| Compound | Case | Functional | Remark | Result |
|---|---|---|---|---|
| breakdown of Mo(CH3)F4 already adsorbed on molybdenum (110) into MoF4* and CH3* | - | harmonic transition-state theory on rev-vdW-DF2 | this method missed its lab check on barriers | log10 of the forward rate constant in s⁻¹ at 200 °C 6.6; log10 of the forward rate constant in s⁻¹ at 300 °C 7.8; log10 of the forward rate constant in s⁻¹ at 400 °C 8.6; log10 of the reverse rate constant in s⁻¹ at 300 °C, per site at unit coverages -0.1 |
| the reaction Ru(cyclo[CCHCHCHCHCH])(chd)* → Ru(chd)* + cyclo[CCHCHCHCHCH]* on Ru(10-11) | chd: 1,3-cyclohexadiene | harmonic transition-state theory on r²SCAN+rVV10//rev-vdW-DF2 | the same calculation in rev-vdW-DF2 missed its lab check on barriers | log10 of the forward rate constant in s⁻¹ at 200 °C 5.7; log10 of the forward rate constant in s⁻¹ at 300 °C 7.0; log10 of the forward rate constant in s⁻¹ at 400 °C 8.0; log10 of the reverse rate constant in s⁻¹ at 300 °C, per site at unit coverages 4.6 |
| surface dissociation step Si2Cl6* + * → SiCl2SiCl3* + Cl* on Ni/Si-terminated NiSi(111) | - | harmonic transition-state theory on r²SCAN+rVV10//rev-vdW-DF2 | the same calculation in rev-vdW-DF2 missed its lab check on barriers | log10 of the forward rate constant in s⁻¹ at 200 °C 6.8; log10 of the forward rate constant in s⁻¹ at 300 °C 7.8; log10 of the forward rate constant in s⁻¹ at 400 °C 8.4; log10 of the reverse rate constant in s⁻¹ at 300 °C, per site at unit coverages -7.6; log10 of the reaction probability per incident gas molecule at 300 °C -4.6 |
| the reaction CH2CHCH2* → CH2CHCH* + H* on Ir(211) | - | harmonic transition-state theory on optB88-vdW//rev-vdW-DF2 | the same calculation in rev-vdW-DF2 missed its lab check on barriers | log10 of the forward rate constant in s⁻¹ at 200 °C 6.7; log10 of the forward rate constant in s⁻¹ at 300 °C 7.6; log10 of the forward rate constant in s⁻¹ at 400 °C 8.3; log10 of the reverse rate constant in s⁻¹ at 300 °C, per site at unit coverages 7.0 |